Calculations on Cd5S3Se2 (I-4m2, No. 119) with GGA-PBEsol yield a stiffness matrix element C13 of 51.20 GPa, a stiffness matrix element C33 of 69.13 GPa, a stiffness matrix element C44 of 24.24 GPa, a Poisson's ratio (Hill) of 0.368, a speed of sound (longitudinal, polycrystalline) of 3.911 km s⁻¹ and a S-wave velocity of the polycrystalline material of 1.787 km s⁻¹. Calculations on manganese(II) telluride (R-3m, No. 166) with PW91 yield a max. atomic spin moment ms of 4.032 μB. Experiment gives MnTe (NiAs type, P63/mmc) an ordered moment of 5 μB (for Mn).